r2SCAN run on WMn2P12 (C2/c) finished: splitting of the top two valence bands = 0.06 eV
r²SCAN+rVV10 run on C8H12ClN3O (P-1) finished: splitting of the top two valence bands = 0.21 eV